First-principles data

Q: What does revPBE give for IrSn4 (space group Ccce) (+0.75% biaxial strain in the (001) plane)?
A: The near-Fermi-level density of states (DOS, window half-width ≈ 0.2 eV) is 0.384 states/eV per atom.

Task: estimate the DFT-PBE result for tetragonal AlNi2Se2 (space group I4/mmm, tetragonal).
Answer: near-Fermi-level density of states (DOS, window half-width ≈ 0.2 eV) 1.020 states/eV per atom, free-carrier plasma energy averaged over all directions 4.161 eV, free-carrier plasma energy in the ab plane 4.276 eV, unscreened plasma frequency along c 3.921 eV, orientationally averaged ρλ figure of merit 10.73 10⁻¹⁶ Ω m² and ab-plane ρ × λ 10.51 10⁻¹⁶ Ω m²

Q: What does revTPSS give for monoclinic Te (space group C2/m, monoclinic) (remark: doubtful)?
A: The near-Fermi-level density of states (DOS, window half-width ≈ 0.2 eV) is 0.116 states/eV per atom.

Task: estimate the DFT-PBE result for NiAgSnSb (space group Pmn21).
Answer: near-Fermi-level density of states (DOS, window half-width ≈ 0.2 eV) 0.527 states/eV per atom